Simulation summary

An O atom (bonded to 1 In, 2 Ga and 1 Zn at 1.87 to 2.31 Å) in amorphous In-Ga-Zn oxide (In:Ga:Zn = 2:1:1) (defect-free, quenched sample 7) was studied in r2SCAN with semicore states (remark: such values missed their lab check; a learned potential made the glass), where its ¹⁷O quadrupole coupling C_Q (eQV_zz/h) equals 2.97 MHz.
The removal of one surface atom as H2O(g) on hydroxylated α-Al2O3(0001) with 15.3 bridge-bonded OH per nm², after HF adsorption of 1.5 per nm² (surface unit cell of 1.37 nm²) was studied in rev-vdW-DF2//r2SCAN+rVV10 (remark: not checked against measurements; a rebuilt layer, which a real surface needn't reach; an upper bound), where its energy of removal at the most favourable site found, using surface ligands where any are needed equals 0.64 eV.
Within PBE0-D3(BJ) on r2SCAN+rVV10 geometries, the reaction Si-CH3 + CH3OH → Si-OCH3 + CH4 of one molecule with one Si-CH3 bond in hydrogenated amorphous silicon carbonitride (SiCN:H) with 39% H (modelled as Si36N22C28H54) (at one 1.86 Å bond picked as typical, with the attacked Si bonded to 3 N and 1 C, and the leaving C to 3 H and 1 Si at angles of 109°, 112° and 113° to the bond) (remark: the same calculation in r2SCAN+rVV10 missed its lab check on reaction energies; the glass is a bond-switching model) is found to have a reaction energy (relative to the gas-phase molecule and pristine glass, by-product in the gas phase, negative if exothermic) of -1.26 eV.
Within PBEsol on rescaled r2SCAN geometries, a helium interstitial defect in scandium trialuminide (Al3Sc) in Pm-3m (helium pressure of 1 bar, provided no compound is formed) (remark: not checked against measurements) is found to have a log10 of the helium solubility (atoms per host atom) at 100 °C of -45.1, a log10 of the helium solubility (atoms per host atom) at 400 °C of -28.1 and a log10 of the helium solubility (atoms per host atom) at 800 °C of -20.2.
Within LAK on r2SCAN geometries, a Zn atom (bonded to 4 O; 3.75 Å from the defect) at interstitial H (charge -1; as a hydroxyl; nearest metals Zn at 2.5 Å, Zn at 2.7 Å, Zn at 2.8 Å, Ga at 2.9 Å and Ga at 3.0 Å) in non-crystalline Ga-Zn oxide of metal composition Ga:Zn = 1:2 (remark: such values missed their lab check; a learned potential made the glass; it may ionize in a larger cell; metals trap two of the electrons, and in HSE06 such forms are almost never as stable as charge +1; the sign means little, as η is near 1) is found to have a C_Q(⁶⁷Zn) of -13.8 MHz.
MoF6 adsorbed on Si-terminated tetragonal MoSi2(112) precovered with 19.4 Mo per nm² (1.24 nm² cell) was studied in r2SCAN+rVV10//rev-vdW-DF2 (remark: the same calculation in rev-vdW-DF2 missed its lab check on clean surfaces; the surface itself rearranges; the layer rearranges into a lower form than its reference; an adsorbed state may be short-lived), where its adsorption energy, with more negative values meaning stronger binding equals -6.16 eV.
Within r2SCAN+rVV10, the reaction GeH4(g) + H* → GeH3* + H2(g) (exchange with a surface group; the molecule's Ge atom gives one of its own H atoms to the leaving group, and takes the surface's) at a surface Si atom at a step's edge on H-terminated Si(001)-(2×1) stepped surface whose SB step edges are not rebonded (surface cell area 4.73 nm²) (remark: not checked against measurements) is found to have an adsorption energy before reaction, E(adsorbed) − E(separated) of -0.20 eV, a reaction energy from separated reactants to separated products of -0.14 eV, a ΔE_rxn from the separated reactants to the adsorbed products, prior to desorption of -0.17 eV and an energy cost of desorbing the gaseous product from the surface of 0.02 eV.
LiRuIn2 in Fm-3m was studied in RPBE (remark: not checked against measurements), where its specific Sharvin conductance, (001) plane equals 0.737 ×10¹⁵ S/m², its specific Sharvin conductance, (110) plane equals 0.720 ×10¹⁵ S/m², its specific Sharvin conductance, (111) plane equals 0.710 ×10¹⁵ S/m² and its ⟨G/A⟩ in the ballistic limit, averaged over all plane normals equals 0.724 ×10¹⁵ S/m².
a free-standing brookite TiO2 nanosheet with (111) faces and 2 cation layers (Miller indices referred to a 9.2 × 5.4 × 5.1 Å cell, clean surface) was studied in r2SCAN+rVV10 (remark: not checked against measurements), where its surface stress f along the 7.47 Å cell axis (f > 0 for tension) equals 0.98 N/m, its surface stress τ transverse to the 7.47 Å unit-cell edge (τ > 0 tensile) equals 0.82 N/m and its shear surface stress abs(f_12) (axis 1 along the 7.47 Å lattice vector) equals 0.30 N/m.
Within PBEsol on r2SCAN+rVV10 geometries, an unsupported 5-cation-layer (111) slab cleaved from ferroelectric o-Hf0.5Zr0.5O2 (Pca21) (polar axis along c, alternating Hf and Zr planes, clean surfaces) (remark: not checked against measurements; includes the effect of the field from its faces' net charge) is found to have a surface excess energy per unit area relative to the parent crystal, averaged over both sides of 1.350 J/m² and a total energy relative to the bulk m-phase (P21/c) of 437.7 meV per cation.
Within LDA, vacancy-compensated Ba-doped Pca2₁ HfO2, Ba on 3.12% of cation sites and vacancies on 1.56% of O sites (film constrained in plane to the (001) net of the polar phase, biaxially strained by -3%, own lowest-energy orientation, alloy modeled by one Hf31BaO63 SQS) (remark: not checked against measurements) is found to have a relative energy (polar Pca2_1 film = 0) of -62.7 meV per formula unit.
Within B2GP-PLYP-D3(BJ)//ωB97X-D3(BJ), the gas-phase dissociative ionization e⁻ + CH3CO → CH2=C=O + H⁺ + 2 e⁻ (parent molecule: acetyl radical) (remark: not checked against measurements) is found to have a reaction threshold energy from thermochemistry at 0 K of 15.33 eV.
Within optB88-vdW//rev-vdW-DF2, a C2H5 adlayer on the Al-terminated γ-TiAl(110) surface (1.37 nm² surface supercell) (remark: not checked against measurements) is found to have an average formation energy per adsorbate at a coverage of 0.7 nm⁻², relative to gas-phase CH4 and H2 of 1.18 eV.
Within scalar-relativistic LDA, the rubidium–ruthenium neutral-atom pair in isolation (lowest electronic state found, relative to the separated-atom limit) (remark: not checked against measurements) is found to have an interaction energy at a separation of 0.3 Å of 9901.1 eV, an interaction energy at a separation of 0.35 Å of 6658.2 eV, an interaction energy at a separation of 0.4 Å of 4719.6 eV, an interaction energy at a separation of 0.45 Å of 3352.4 eV, an interaction energy at a separation of 0.5 Å of 2391.8 eV and an interaction energy at a separation of 0.6 Å of 1319.3 eV.
the reaction cyclo[C(C(C)(CH2))CHCHC(CO)CHCH]* → cyclo[C(CC)CHCHC(CO)CHCH]* + CH2* on Ru(10-11) was studied in harmonic transition-state theory on optB88-vdW//rev-vdW-DF2 (remark: the same calculation in rev-vdW-DF2 missed its lab check on barriers), where its lg(k_fwd/s⁻¹) at 200 °C equals 3.1, its lg(k_fwd/s⁻¹) at 300 °C equals 4.9, its lg(k_fwd/s⁻¹) at 400 °C equals 6.2 and its base-10 logarithm of the per-site reverse rate constant in s⁻¹ at 300 °C and unit coverages equals 5.3.
A substitutional germanium impurity at the silicon site paired with a substitutional nitrogen impurity at the oxygen site in quartz (silica) in P3221 (charge +1, spin 1, about C1 symmetry, nucleus: N with 1 Si at 1.81 Å and 1 Ge at 1.90 Å, part of the defect and with the most spin) was studied in r2SCAN on HSE06 geometries, where its ¹⁴N quadrupole coupling constant e²qQ/h equals -3.87 MHz and its net spin within the atom's Voronoi cell equals 1.748 electrons.